DFT results

According to PET-OMAD-S (machine-learned potential), PbSnMg₂S₂Se₂ in No. 8 ([001] axis strained uniaxially by +1%) has a volume of 22.5 Å³ per atom.